Calculated properties

| Crystal | Case | Theory | ¹³C Fermi contact term a [MHz] | Dipolar ¹³C hyperfine coupling constant T (A∥ = a_iso + 2T) [MHz] | Voronoi atomic spin population ρ [electrons] | Spin-up minus spin-down s occupation in the atom's PAW sphere [electrons] | Local p-channel spin population (PAW-sphere projection) [electrons] |
|---|---|---|---|---|---|---|---|
| 4H-silicon carbide | Re substituting for Si, 4H polytype, charge +2, spin 1/2, on the quasi-cubic site of Si, about C1 symmetry, nucleus: C with 3 Si at 1.92 to 1.96 Å and 1 Re at 1.95 Å, 1.95 Å from the atom with the most spin | HSE06 | -15.6 | 3.60 | 0.025 | -0.002 | -0.002 |